Calculated properties

Calculations on TiVSn₂S₈ in No. 10 ((001) biaxial strain, ε = -1%) with rev-vdW-DF2 yield a V/N of 20.2 Å³ per atom.